Relaxed structures from a DFT study of these cases:
- Mo(CO)6 adsorbed on a full inhibitor layer of octylphosphonic acid (bound by OctPO3H2 + NH2* → PC8H18O3* + NH3; 4.3 per nm²) on amorphous Si3N4 with 4.3 NH2 and 4.3 NH per nm²
- the reaction [C8H18O3P]* + Mo(CO)6 → [C8H18O3P]Mo(CO)5* + CO at a full inhibitor layer of octylphosphonic acid (bound by OctPO3H2 + NH2* → PC8H18O3* + NH3; 4.3 per nm²) on amorphous Si3N4 with 4.3 NH2 and 4.3 NH per nm²
- the reaction Mo(CO)6 → MoC6O6(NH2)* (in which the surface's Si-N bond parts, with what it took from the surface in brackets) at a full inhibitor layer of octylphosphonic acid (bound by OctPO3H2 + NH2* → PC8H18O3* + NH3; 4.3 per nm²) on amorphous Si3N4 with 4.3 NH2 and 4.3 NH per nm²
- the reaction Mo(CO)6 → Mo(CO)5* + CO at a full inhibitor layer of octylphosphonic acid (bound by OctPO3H2 + NH2* → PC8H18O3* + NH3; 4.3 per nm²) on amorphous Si3N4 with 4.3 NH2 and 4.3 NH per nm²
- Mo(CO)6 adsorbed on a full inhibitor layer of octylphosphonic acid (bound by OctPO3H2 + NH2* → PC8H18O3* + NH3; 4.3 per nm²), less one molecule per cell, on amorphous Si3N4 with 4.3 NH2 and 4.3 NH per nm²
- the reaction [C8H18O3P]* + Mo(CO)6 → [C8H18O3P]Mo(CO)5* + CO at a full inhibitor layer of octylphosphonic acid (bound by OctPO3H2 + NH2* → PC8H18O3* + NH3; 4.3 per nm²), less one molecule per cell, on amorphous Si3N4 with 4.3 NH2 and 4.3 NH per nm²
- the reaction Mo(CO)6 → MoC6O6(NH2)* (in which the surface's Si-N bond parts, with what it took from the surface in brackets) at a full inhibitor layer of octylphosphonic acid (bound by OctPO3H2 + NH2* → PC8H18O3* + NH3; 4.3 per nm²), less one molecule per cell, on amorphous Si3N4 with 4.3 NH2 and 4.3 NH per nm²
- the reaction Mo(CO)6 → Mo(CO)5* + CO at a full inhibitor layer of octylphosphonic acid (bound by OctPO3H2 + NH2* → PC8H18O3* + NH3; 4.3 per nm²), less one molecule per cell, on amorphous Si3N4 with 4.3 NH2 and 4.3 NH per nm²

They can include metastable forms and reference structures, such as a clean host or a free molecule. Learned potentials proposed many of the starting structures, and made any amorphous part.

A slab (C40H108N41O15P5Si31), relaxed in r2SCAN+rVV10 with the first 39 atoms held:
240
Lattice="10.7284 0 0 0.5929 10.8538 0 0 0 32.5" pbc="T T F"
H 2.188 4.547 6
H 5.754 2.33 6.18
H 10.494 4.261 6.169
H 3.997 7.335 6.398
H 6.981 8.052 6.418
H 3.483 2.948 6.589
H 6.258 10.457 6.727
H 5.228 4.859 6.786
Si 1.007 4.577 6.898
H 1.956 8.568 7.009
H 10.335 1.802 7.179
N 3.734 6.919 7.282
Si 5.192 1.868 7.478
N 3.711 2.662 7.536
N 8.811 6.255 7.483
H 2.967 10.382 7.474
N 5.474 0.144 7.553
H 8.732 0.884 7.606
H 11.187 8.916 7.608
N 0.959 6.191 7.706
Si 7.428 7.49 7.714
N 8.138 0.096 7.828
Si 4.791 5.75 7.882
Si 2.231 7.385 7.867
N 10.335 8.554 8.019
N 1.193 3.546 8.275
Si 10.277 6.88 8.401
N 3.258 10.443 8.433
Si 10.619 2.415 8.501
N 6.178 6.616 8.522
Si 6.697 0.455 8.707
N 6.376 2.136 8.839
Si 2.889 3.427 8.774
Si 9.291 9.658 8.783
Si 8.696 4.95 8.914
N 7.897 8.588 8.904
N 9.094 3.269 8.985
N 3.942 4.813 9.137
N 2.371 7.853 9.543
Si 2.26 0.794 9.618
N 0.54 1.146 9.561
Si 3.486 9.255 9.622
N 9.796 5.964 9.794
Si 7.482 3.039 9.865
N 7.275 4.749 9.89
N 3.077 2.261 10
N 4.98 8.646 10.024
Si 6.637 8.92 10.034
Si 6.418 6.203 10.216
N 7.099 10.531 10.332
N 9.633 10.55 10.307
Si 3.941 5.066 10.833
N 3.39 10.535 10.809
Si 10.499 0.315 10.892
Si 1.977 7.029 11.072
N 7.019 7.6 11.105
N 2.295 5.317 11.228
N 5 6.287 11.209
N 7.75 2.528 11.527
Si 10.017 5.756 11.465
Si 8.41 10.348 11.5
Si 3.657 2.454 11.629
Si 4.713 7.928 11.631
N 0.928 9.713 11.601
N 4.656 3.79 11.673
N 0.391 7.061 11.723
N 10.517 4.139 11.858
N 4.746 1.24 12.139
N 3.02 7.965 12.118
Si 4.384 10.701 12.245
N 10.466 1.385 12.276
Si 9.422 2.791 12.319
Si 10.613 8.568 12.32
N 8.964 8.868 12.33
Si 1.452 4.266 12.354
N 8.734 6.068 12.544
Si 7.913 7.536 12.536
Si 6.424 1.737 12.59
N 2.194 2.71 12.567
H 4.778 4.149 12.636
N 5.235 9.26 12.628
Si 2.186 9.373 12.708
N 7.374 0.364 12.873
Si 1.275 1.4 13.223
H 8.438 5.388 13.239
N 2.906 10.823 13.267
H 5.338 9.11 13.632
O 1.53 5.061 13.819
N 0.893 8.685 13.845
H 7.944 10.768 13.778
O 9.118 3.135 13.874
O 7.09 7.626 13.939
O 6.139 2.465 14.039
O 4.091 5.163 14.017
H 1.11 7.795 14.286
H 0.655 9.382 14.626
O 0.83 1.656 14.784
P 2.823 5.133 14.78
O 7.551 4.615 14.922
O 3.844 1.854 14.986
H 2.939 7.441 15.198
P 5.344 1.8 15.282
P 8.728 3.651 15.314
H 3.146 3.077 15.426
H 10.075 5.629 15.358
O 5.854 0.392 15.469
H 7.211 5.351 15.535
P 6.897 7.905 15.489
O 5.686 8.889 15.542
H 8.461 9.734 15.634
H 5.942 9.913 15.558
H 3.005 0.763 15.704
O 2.661 3.931 15.76
C 2.595 6.591 15.796
O 11.238 10.368 15.858
P 0.861 0.651 16.037
H 0.23 4.228 15.96
C 9.993 4.736 15.988
H 1.538 6.733 16.044
H 9.21 8.179 16.026
O 2.339 0.157 16.171
O 8.48 2.515 16.215
O 6.658 6.621 16.199
C 8.307 8.786 16.154
H 5.384 3.888 16.34
C 5.609 2.872 16.684
H 4.467 6.256 16.806
H 6.661 2.83 16.949
C 3.438 6.518 17.072
H 1 2.675 17.159
H 3.82 8.63 17.196
C 0.552 1.715 17.437
C 9.609 5.097 17.434
H 10.202 1.869 17.52
H 8.608 5.546 17.459
H 3.671 2.526 17.586
H 10.619 7.003 17.568
C 8.016 9.041 17.643
H 3.059 5.71 17.707
H 7.007 9.459 17.742
H 8.386 0.103 17.815
C 3.448 7.831 17.843
C 4.723 2.514 17.88
H 9.546 4.171 18.015
H 0.883 5.621 18.009
C 10.602 6.041 18.099
H 2.423 8.11 18.119
H 4.945 1.495 18.223
H 7.999 8.079 18.168
H 10.012 9.605 18.241
C 8.989 9.989 18.329
H 2.225 0.92 18.541
H 4.913 4.524 18.608
C 1.197 1.236 18.737
H 5.331 7.443 18.798
C 4.935 3.509 19.021
H 0.673 0.356 19.124
H 7.084 3.251 19.118
C 4.314 7.735 19.092
H 1.621 3.257 19.3
H 4.809 9.823 19.289
C 10.306 6.296 19.572
H 4.096 3.447 19.722
H 9.288 6.691 19.683
H 3.944 6.924 19.735
H 0.552 8.214 19.672
C 1.218 2.351 19.777
C 6.229 3.32 19.802
C 8.606 10.157 19.796
C 4.364 9.025 19.899
H 7.586 10.563 19.855
H 9.002 1.186 20.135
H 0.198 2.603 20.092
H 10.325 5.341 20.114
H 1.591 6.859 20.066
H 3.341 9.354 20.122
H 6.635 5.387 20.229
C 0.577 7.256 20.208
H 6.19 2.364 20.342
H 8.563 9.167 20.271
H 10.56 10.631 20.549
C 8.953 0.191 20.597
H 3.06 1.675 20.631
C 6.461 4.458 20.788
C 2.079 2.018 20.985
H 6.171 8.574 20.987
H 8.523 3.975 21.17
C 5.139 8.88 21.203
H 2.543 4.087 21.332
H 5.544 4.626 21.37
H 5.06 0.095 21.485
H 1.647 1.172 21.533
C 7.617 4.214 21.745
C 11.073 7.505 21.691
H 10.07 7.926 21.842
H 4.702 8.062 21.791
H 1.366 9.396 21.776
C 2.277 3.201 21.925
H 8.193 6.259 22.046
C 5.149 10.149 22.045
C 8.544 0.323 22.057
H 7.547 0.78 22.118
H 2.38 8.018 22.144
H 11.084 6.548 22.227
H 4.118 10.491 22.189
C 1.38 8.436 22.308
H 7.404 3.324 22.351
H 1.329 3.444 22.422
H 9.661 2.119 22.453
H 4.293 2.68 22.453
H 9.033 10.174 22.491
C 7.901 5.398 22.66
H 10.506 0.641 22.873
C 9.524 1.128 22.901
C 3.364 2.964 22.966
H 9.899 4.756 23.2
H 3.897 5.03 23.204
H 6.976 5.691 23.17
H 6.84 9.595 23.287
C 5.818 9.963 23.399
H 3.094 2.107 23.595
C 8.983 5.103 23.688
C 3.636 4.178 23.844
C 1.157 8.668 23.795
H 5.269 0.047 23.959
H 10.893 9.088 23.98
H 5.269 9.237 24.006
H 1.893 9.36 24.211
C 9.066 1.273 24.345
H 5.677 3.658 24.344
H 9.236 5.986 24.278
H 8.096 1.775 24.398
H 8.665 4.317 24.377
H 2.715 4.463 24.366
H 1.229 7.73 24.351
H 8.953 0.294 24.819
H 9.775 1.853 24.94
C 4.75 3.933 24.852
H 4.492 3.114 25.529
H 4.952 4.818 25.459

A slab (C38H92MoN42O18P4Si31), relaxed in r2SCAN+rVV10 with the first 39 atoms held:
226
Lattice="10.7284 0 0 0.5929 10.8538 0 0 0 37.5" pbc="T T F"
H 2.188 4.547 6
H 5.754 2.33 6.18
H 10.494 4.261 6.169
H 3.997 7.335 6.398
H 6.981 8.052 6.418
H 3.483 2.948 6.589
H 6.258 10.457 6.727
H 5.228 4.859 6.786
Si 1.007 4.577 6.898
H 1.956 8.568 7.009
H 10.335 1.802 7.178
N 3.734 6.919 7.282
Si 5.192 1.868 7.478
N 3.711 2.662 7.536
N 8.811 6.255 7.483
H 2.967 10.382 7.474
N 5.474 0.144 7.553
H 8.732 0.884 7.606
H 11.187 8.916 7.608
N 0.959 6.191 7.706
Si 7.428 7.49 7.714
N 8.138 0.096 7.828
Si 4.791 5.75 7.882
Si 2.231 7.385 7.867
N 10.335 8.554 8.019
N 1.193 3.546 8.275
Si 10.277 6.88 8.401
N 3.258 10.443 8.433
Si 10.619 2.415 8.501
N 6.178 6.616 8.522
Si 6.697 0.455 8.707
N 6.376 2.136 8.839
Si 2.889 3.427 8.774
Si 9.291 9.658 8.783
Si 8.696 4.95 8.914
N 7.897 8.588 8.904
N 9.094 3.269 8.985
N 3.942 4.813 9.137
N 2.371 7.853 9.543
Si 2.256 0.791 9.618
N 0.537 1.142 9.556
Si 3.486 9.255 9.626
Si 7.485 3.038 9.848
N 9.801 5.964 9.795
N 7.274 4.748 9.886
N 3.084 2.253 9.988
N 4.979 8.649 10.034
Si 6.638 8.916 10.036
Si 6.418 6.202 10.216
N 7.097 10.529 10.334
N 9.63 10.531 10.31
Si 3.941 5.072 10.834
N 3.382 10.536 10.819
Si 10.492 0.314 10.887
Si 1.981 7.039 11.084
N 7.022 7.594 11.103
N 5 6.291 11.214
N 2.304 5.329 11.26
N 7.748 2.5 11.483
Si 10.028 5.756 11.467
Si 8.406 10.333 11.505
Si 3.667 2.456 11.61
Si 4.721 7.932 11.646
N 0.925 9.716 11.605
N 4.669 3.789 11.654
N 0.397 7.066 11.741
N 10.531 4.135 11.859
N 4.744 1.245 12.149
N 3.023 7.979 12.128
N 10.464 1.389 12.26
Si 9.397 2.805 12.329
Si 10.604 8.574 12.326
N 8.949 8.853 12.345
Si 4.382 10.707 12.256
Si 1.457 4.259 12.365
Si 6.432 1.741 12.523
N 2.215 2.708 12.542
N 8.74 6.049 12.545
Si 7.898 7.503 12.549
H 4.797 4.132 12.619
N 5.238 9.271 12.639
Si 2.187 9.389 12.711
N 7.367 0.368 12.865
Si 1.274 1.414 13.179
H 8.556 5.312 13.228
N 2.906 10.837 13.291
H 5.435 9.144 13.631
H 7.936 10.804 13.785
O 6.207 2.582 13.926
N 8.962 3.313 13.897
O 1.485 4.967 13.88
O 7.004 7.559 13.908
N 0.883 8.727 13.858
O 4.038 5.129 14.041
H 1.081 7.855 14.341
H 8.171 2.913 14.379
H 9.73 3.49 14.531
H 0.644 9.449 14.596
O 0.84 1.794 14.712
P 2.786 5.086 14.829
H 2.75 7.39 15.125
O 4.082 1.906 15.192
P 5.6 1.954 15.297
H 9.355 7.601 15.299
H 8.964 9.325 15.262
O 6.262 0.622 15.531
P 7.058 7.859 15.489
H 3.274 3.113 15.574
O 6.072 9.074 15.628
H 6.408 10.045 15.624
C 2.499 6.562 15.797
C 8.755 8.384 15.781
O 11.247 10.554 15.849
H 3.005 1.006 15.915
O 2.689 3.91 15.851
P 0.782 0.903 16.034
H 1.442 6.639 16.081
H 5.671 4.15 16.166
O 6.67 6.681 16.273
O 2.253 0.536 16.397
C 6.068 3.186 16.504
H 7.158 3.284 16.508
H 4.432 6.405 16.746
H 0.403 3.068 16.774
H 3.704 8.783 16.788
C 3.408 6.671 17.025
C 0.18 2.1 17.234
H 9.82 2.005 17.291
C 9.145 8.499 17.257
H 10.239 8.504 17.311
H 8.901 10.623 17.289
C 3.404 8.089 17.581
H 4.491 2.52 17.822
H 3.076 5.955 17.784
H 8.794 7.612 17.794
C 5.545 2.814 17.895
H 2.384 8.379 17.871
C 8.637 9.771 17.924
H 7.541 9.762 17.988
H 7.428 4.994 18.218
H 6.089 1.933 18.254
H 4.839 10.334 18.422
H 1.827 1.581 18.538
H 1.624 4.036 18.454
H 5.341 7.915 18.491
C 0.845 2.056 18.617
H 5.03 4.783 18.589
C 4.34 8.27 18.769
C 5.669 3.95 18.904
C 7.086 4.471 19.118
H 8.699 1.257 19.176
C 1.046 3.458 19.187
C 4.409 9.722 19.226
H 0.259 1.439 19.305
H 7.767 3.626 19.287
H 10.81 3.972 19.295
H 10.325 9.841 19.252
C 9.236 9.974 19.311
H 3.389 10.097 19.371
H 4.003 7.64 19.603
H 8.954 6.475 19.792
C 8.345 0.497 19.885
H 5.269 3.601 19.866
H 7.26 0.645 19.955
H 8.871 9.198 19.996
H 2.988 5.18 20.109
H 6.479 6.27 20.116
H 4.798 1.205 20.23
C 7.144 5.419 20.309
H 6.259 9.69 20.341
H 2.641 2.741 20.412
C 1.801 3.44 20.507
C 5.202 9.938 20.509
C 8.53 5.94 20.652
H 9.205 5.097 20.848
H 9.395 2.833 20.921
C 2.366 4.791 20.926
C 4.49 0.514 21.024
H 1.558 5.52 21.07
H 10.04 0.486 21.22
H 3.431 0.731 21.211
C 8.977 0.764 21.247
H 6.733 4.909 21.191
H 1.162 3.037 21.304
O 1.979 9.171 21.346
H 4.851 9.24 21.282
H 10.365 7.893 21.408
H 7.803 2.535 21.581
H 4.641 6.182 21.62
C 8.853 2.227 21.656
H 7.855 7.71 21.668
C 8.518 6.859 21.867
H 8.518 0.116 22.004
H 6.356 0.571 22.13
H 3.899 3.828 22.064
C 3.216 4.68 22.185
C 9.904 7.358 22.242
C 5.297 0.788 22.285
C 4.049 5.913 22.501
H 10.562 6.525 22.504
C 2.078 9.327 22.473
H 5.211 1.83 22.602
H 8.074 6.325 22.715
H 3.39 6.768 22.695
H 2.582 4.431 23.043
H 4.959 0.163 23.113
C 9.374 2.528 23.053
H 9.867 8.036 23.097
H 10.412 2.199 23.164
H 9.345 3.599 23.268
H 5.604 4.802 23.512
C 4.974 5.679 23.688
H 8.781 2.017 23.813
H 5.635 6.527 23.87
O 2.415 1.821 23.97
C 2.12 0.735 24.164
Mo 2.214 9.626 24.505
H 4.404 5.491 24.602
O 5.319 8.895 24.649
C 4.21 9.145 24.554
C 10.946 10.103 24.594
O 9.837 10.348 24.701
C 1.752 7.646 24.818
O 1.512 6.543 24.99
C 2.308 9.936 26.531
O 2.354 10.116 27.657

A slab (C38H92MoN42O18P4Si31), relaxed in r2SCAN+rVV10 with the first 39 atoms held:
226
Lattice="10.7284 0 0 0.5929 10.8538 0 0 0 37.5" pbc="T T F"
H 2.188 4.547 6
H 5.754 2.33 6.18
H 10.494 4.261 6.169
H 3.997 7.335 6.398
H 6.981 8.052 6.418
H 3.483 2.948 6.589
H 6.258 10.457 6.727
H 5.228 4.859 6.786
Si 1.007 4.577 6.898
H 1.956 8.568 7.009
H 10.335 1.802 7.178
N 3.734 6.919 7.282
Si 5.192 1.868 7.478
N 3.711 2.662 7.536
N 8.811 6.255 7.483
H 2.967 10.382 7.474
N 5.474 0.144 7.553
H 8.732 0.884 7.606
H 11.187 8.916 7.608
N 0.959 6.191 7.706
Si 7.428 7.49 7.714
N 8.138 0.096 7.828
Si 4.791 5.75 7.882
Si 2.231 7.385 7.867
N 10.335 8.554 8.019
N 1.193 3.546 8.275
Si 10.277 6.88 8.401
N 3.258 10.443 8.433
Si 10.619 2.415 8.501
N 6.178 6.616 8.522
Si 6.697 0.455 8.707
N 6.376 2.136 8.839
Si 2.889 3.427 8.774
Si 9.291 9.658 8.783
Si 8.696 4.95 8.914
N 7.897 8.588 8.904
N 9.094 3.269 8.985
N 3.942 4.813 9.137
N 2.371 7.853 9.543
Si 2.257 0.791 9.618
N 0.537 1.144 9.558
Si 3.486 9.255 9.627
Si 7.485 3.038 9.849
N 9.801 5.963 9.794
N 7.274 4.748 9.886
N 3.084 2.254 9.989
N 4.979 8.65 10.034
Si 6.637 8.917 10.035
Si 6.417 6.202 10.215
N 7.097 10.529 10.333
N 9.631 10.533 10.31
Si 3.943 5.072 10.834
N 3.382 10.536 10.82
Si 10.492 0.316 10.889
Si 1.984 7.038 11.083
N 7.018 7.595 11.103
N 5 6.29 11.212
N 2.305 5.328 11.26
N 7.749 2.499 11.485
Si 10.029 5.755 11.466
Si 8.407 10.329 11.503
Si 3.669 2.457 11.611
Si 4.723 7.932 11.646
N 0.925 9.717 11.603
N 4.671 3.79 11.655
N 0.399 7.064 11.735
N 10.535 4.136 11.862
N 3.025 7.98 12.125
N 4.743 1.245 12.152
N 10.465 1.391 12.266
Si 9.398 2.807 12.329
Si 10.605 8.57 12.32
N 8.95 8.848 12.339
Si 4.38 10.708 12.258
Si 1.461 4.264 12.369
Si 6.432 1.735 12.525
N 2.219 2.712 12.546
N 8.739 6.048 12.543
Si 7.895 7.502 12.547
H 4.802 4.135 12.619
N 5.236 9.273 12.641
Si 2.185 9.389 12.709
N 7.366 0.361 12.863
Si 1.275 1.422 13.183
H 8.55 5.308 13.221
N 2.901 10.841 13.29
H 5.445 9.142 13.629
N 0.884 8.718 13.848
H 7.953 10.808 13.789
O 6.209 2.563 13.933
N 8.961 3.319 13.895
O 1.496 4.972 13.884
O 6.994 7.558 13.904
O 4.048 5.163 14.04
H 1.079 7.846 14.331
H 8.177 2.914 14.383
H 9.731 3.513 14.522
H 0.634 9.447 14.58
O 0.856 1.823 14.723
P 2.8 5.088 14.832
H 2.694 7.389 15.174
H 9.37 7.538 15.158
H 9 9.266 15.207
O 4.126 1.887 15.276
P 5.647 1.935 15.326
O 6.314 0.604 15.544
P 7.098 7.821 15.492
H 3.319 3.103 15.575
C 8.817 8.311 15.708
O 6.133 9.042 15.694
H 6.467 10.01 15.664
O 11.176 10.567 15.747
O 2.718 3.898 15.835
C 2.478 6.54 15.83
H 2.975 0.932 15.925
P 0.749 0.874 15.999
H 5.819 4.157 16.103
H 1.418 6.57 16.112
O 2.208 0.432 16.338
O 6.72 6.634 16.268
C 6.181 3.193 16.481
H 7.275 3.243 16.456
H 10.497 2.866 16.802
H 4.423 6.572 16.76
H 3.2 8.813 16.936
C 3.376 6.678 17.063
C 9.327 8.374 17.147
H 10.419 8.446 17.099
C 0.155 1.97 17.3
H 8.742 10.442 17.276
H 9.083 7.439 17.663
C 3.17 8.042 17.715
H 10.035 1.481 17.785
H 2.164 2.578 17.766
H 3.157 5.871 17.77
H 4.609 2.691 17.857
C 5.676 2.936 17.901
C 8.809 9.572 17.938
H 7.796 4.851 18.18
H 2.162 8.095 18.153
H 6.177 2.055 18.319
C 1.241 2.355 18.305
H 5.202 8.375 18.304
H 7.791 9.376 18.298
H 5.329 4.996 18.393
H 0.645 4.411 18.486
H 3.811 10.489 18.492
H 10.717 10.163 18.703
C 5.858 4.138 18.822
C 4.209 8.407 18.769
H 1.465 1.496 18.946
C 7.297 4.55 19.108
C 9.729 9.903 19.107
C 0.898 3.573 19.15
C 3.947 9.8 19.333
H 8.337 1.035 19.355
H 2.974 4.016 19.374
H 7.851 3.693 19.514
H 6.873 6.587 19.63
H 4.217 7.663 19.575
H 9.886 9.009 19.722
H 5.994 10.353 19.679
H 3.916 1.534 19.816
H 10.737 3.388 19.766
H 5.368 3.913 19.776
H 9.385 6.327 19.795
H 2.994 9.799 19.879
C 8.631 0.185 19.987
C 2.088 3.956 20.018
C 7.333 5.708 20.101
H 1.693 6.073 20.074
C 5.045 10.354 20.232
H 10.578 0.948 20.485
H 8.309 10.722 20.503
C 8.713 6.077 20.627
C 4.146 0.922 20.695
H 2.295 3.148 20.73
C 1.954 5.267 20.775
H 4.059 5.664 20.757
H 6.161 1.707 20.853
C 9.661 0.647 21.009
H 6.694 5.455 20.958
H 9.161 5.206 21.124
H 8.256 8.125 21.092
H 5.197 9.702 21.103
H 3.228 0.913 21.296
H 8.837 2.62 21.252
C 5.275 1.576 21.479
H 1.126 5.207 21.492
C 3.248 5.62 21.495
H 10.759 7.803 21.48
C 8.658 7.245 21.608
H 2.909 7.736 21.56
H 10.54 10.653 21.641
C 9.19 1.799 21.888
H 4.987 2.561 21.854
H 5.327 7.352 22.122
H 0.423 2.658 22.245
H 3.512 4.811 22.186
C 10.004 7.578 22.238
H 5.572 0.964 22.334
C 3.204 6.938 22.251
H 7.937 7.009 22.399
H 8.322 1.478 22.476
O 2.183 9.989 22.522
C 10.285 2.31 22.816
H 10.377 6.736 22.826
C 4.546 7.275 22.883
H 9.933 8.443 22.902
H 2.423 6.898 23.019
H 9.939 3.139 23.438
H 4.517 8.225 23.42
H 10.628 1.515 23.484
C 2.659 10.31 23.508
H 4.851 6.503 23.594
O 3.086 3.016 24.093
O 6.446 10.202 24.41
C 3.022 1.963 24.529
C 5.374 10.468 24.702
Mo 2.865 0.063 25.298
C 0.977 0.489 25.984
C 3.274 8.995 26.002
O 10.661 0.723 26.38
O 3.165 7.92 26.371
C 3.622 0.7 27.1
O 4.036 1.058 28.101

A slab (C38H92MoN42O18P4Si31), relaxed in r2SCAN+rVV10 with the first 39 atoms held:
226
Lattice="10.7284 0 0 0.5929 10.8538 0 0 0 37.5" pbc="T T F"
H 2.188 4.547 6
H 5.754 2.33 6.18
H 10.494 4.261 6.169
H 3.997 7.335 6.398
H 6.981 8.052 6.418
H 3.483 2.948 6.589
H 6.258 10.457 6.727
H 5.228 4.859 6.786
Si 1.007 4.577 6.898
H 1.956 8.568 7.009
H 10.335 1.802 7.178
N 3.734 6.919 7.282
Si 5.192 1.868 7.478
N 3.711 2.662 7.536
N 8.811 6.255 7.483
H 2.967 10.382 7.474
N 5.474 0.144 7.553
H 8.732 0.884 7.606
H 11.187 8.916 7.608
N 0.959 6.191 7.706
Si 7.428 7.49 7.714
N 8.138 0.096 7.828
Si 4.791 5.75 7.882
Si 2.231 7.385 7.867
N 10.335 8.554 8.019
N 1.193 3.546 8.275
Si 10.277 6.88 8.401
N 3.258 10.443 8.433
Si 10.619 2.415 8.501
N 6.178 6.616 8.522
Si 6.697 0.455 8.707
N 6.376 2.136 8.839
Si 2.889 3.427 8.774
Si 9.291 9.658 8.783
Si 8.696 4.95 8.914
N 7.897 8.588 8.904
N 9.094 3.269 8.985
N 3.942 4.813 9.137
N 2.371 7.853 9.543
Si 2.256 0.791 9.618
N 0.537 1.143 9.557
Si 3.486 9.255 9.627
Si 7.485 3.038 9.848
N 9.801 5.964 9.795
N 7.274 4.748 9.886
N 3.085 2.252 9.988
N 4.98 8.649 10.033
Si 6.638 8.916 10.036
Si 6.418 6.202 10.216
N 7.097 10.529 10.333
N 9.631 10.534 10.31
Si 3.942 5.071 10.835
N 3.382 10.535 10.82
Si 10.493 0.315 10.888
Si 1.982 7.037 11.083
N 7.02 7.595 11.105
N 5 6.289 11.214
N 2.304 5.327 11.261
N 7.748 2.498 11.483
Si 10.027 5.755 11.466
Si 8.406 10.334 11.505
Si 3.666 2.455 11.61
Si 4.723 7.931 11.644
N 0.926 9.715 11.602
N 4.668 3.788 11.655
N 0.397 7.065 11.737
N 10.529 4.133 11.857
N 4.743 1.243 12.147
N 3.025 7.977 12.126
N 10.464 1.387 12.266
Si 9.397 2.803 12.329
Si 10.605 8.573 12.323
N 8.95 8.854 12.343
Si 4.381 10.706 12.257
Si 1.455 4.256 12.363
Si 6.43 1.742 12.521
N 2.214 2.706 12.54
N 8.74 6.051 12.545
H 4.794 4.13 12.621
Si 7.899 7.506 12.551
N 5.238 9.27 12.639
Si 2.186 9.386 12.708
N 7.366 0.37 12.865
Si 1.276 1.414 13.183
H 8.555 5.314 13.228
N 2.905 10.834 13.293
H 5.43 9.142 13.632
H 7.929 10.8 13.783
O 6.2 2.586 13.921
N 8.96 3.312 13.897
O 1.477 4.961 13.88
O 7.014 7.565 13.915
N 0.884 8.719 13.85
O 4.029 5.107 14.057
H 1.083 7.844 14.328
H 8.174 2.909 14.383
H 9.73 3.497 14.527
H 0.656 9.442 14.594
O 0.852 1.801 14.72
P 2.771 5.075 14.836
H 2.746 7.378 15.108
O 4.065 1.909 15.175
P 5.582 1.96 15.287
H 9.359 7.663 15.333
H 8.936 9.377 15.263
O 6.244 0.629 15.526
P 7.052 7.882 15.493
H 3.244 3.111 15.584
O 6.049 9.085 15.612
H 6.381 10.058 15.614
C 2.485 6.56 15.789
C 8.737 8.441 15.796
O 11.283 10.529 15.815
H 3.008 1.019 15.928
O 2.661 3.905 15.865
P 0.788 0.894 16.031
H 1.425 6.645 16.06
H 5.652 4.158 16.151
O 6.675 6.707 16.286
O 2.258 0.571 16.434
C 6.04 3.192 16.496
H 7.13 3.284 16.513
H 10.752 2.995 16.783
H 4.406 6.417 16.764
H 3.685 8.792 16.756
C 3.378 6.686 17.026
C 10.821 2.011 17.255
C 9.109 8.587 17.274
H 10.2 8.644 17.335
H 8.736 10.698 17.293
H 9.8 1.669 17.455
C 3.362 8.115 17.553
H 4.445 2.54 17.801
H 3.037 5.983 17.793
H 8.794 7.688 17.813
H 2.334 8.411 17.806
C 5.501 2.824 17.882
C 8.529 9.833 17.933
H 7.435 9.759 17.996
H 6.032 1.937 18.244
H 7.358 5.019 18.152
H 1.894 2.497 18.327
H 4.8 10.377 18.439
H 5.27 7.964 18.528
C 0.887 2.136 18.554
H 4.976 4.784 18.598
C 4.258 8.318 18.766
C 5.633 3.958 18.893
H 1.005 1.153 19.023
H 10.725 4.039 19.014
C 7.05 4.491 19.061
H 7.742 3.649 19.197
C 4.303 9.775 19.21
H 8.265 1.354 19.271
C 9.106 10.077 19.322
H 10.203 10.097 19.258
H 3.278 10.159 19.267
C 0.175 3.079 19.515
H 8.959 6.446 19.627
H 3.897 7.696 19.596
H 9.915 2.663 19.724
C 8.021 0.523 19.946
H 5.266 3.6 19.864
H 2.69 4.126 19.859
H 6.927 0.507 20.005
H 8.855 9.236 19.981
H 6.501 6.294 20.094
H 4.817 1.232 20.319
C 7.163 5.432 20.251
H 1.562 5.336 20.445
C 8.576 5.925 20.514
H 6.038 9.683 20.494
C 4.984 9.99 20.553
C 2.025 4.371 20.697
H 9.241 5.067 20.669
C 0.925 3.324 20.82
C 4.306 0.58 21.037
H 3.255 0.897 21.027
H 4.362 5.705 21.009
H 10.499 7.826 21.093
H 1.351 2.378 21.181
H 8.576 2.96 21.242
H 6.792 4.924 21.15
C 8.588 0.813 21.33
H 9.686 0.767 21.298
H 4.528 9.329 21.303
O 1.794 9.599 21.393
H 0.222 3.65 21.596
H 8.012 7.711 21.57
C 8.671 6.847 21.72
H 7.07 2.269 21.783
C 8.157 2.172 21.874
C 3.786 5.719 21.94
H 3.187 6.639 21.908
H 8.274 0.021 22.023
C 2.851 4.518 21.967
C 10.095 7.317 21.972
H 3.438 3.603 22.118
H 10.752 6.473 22.198
C 4.886 0.775 22.429
H 5.91 0.397 22.489
C 1.892 9.571 22.53
H 8.287 6.326 22.605
H 4.897 1.826 22.729
H 2.185 4.591 22.835
H 10.145 8.014 22.811
C 4.738 5.759 23.126
H 5.423 6.607 23.068
H 4.299 0.231 23.17
H 5.342 4.848 23.166
C 8.576 2.406 23.318
H 9.657 2.278 23.437
H 8.325 3.416 23.65
H 8.084 1.7 23.99
H 4.193 5.828 24.071
C 1.809 0.765 24.447
O 2.02 1.883 24.354
C 4.009 9.131 24.601
Mo 2.005 9.604 24.584
C 1.609 7.59 24.685
O 5.109 8.838 24.672
C 10.715 9.966 24.687
O 1.391 6.472 24.755
O 9.588 10.124 24.779
C 2.069 9.725 26.632
O 2.1 9.804 27.77
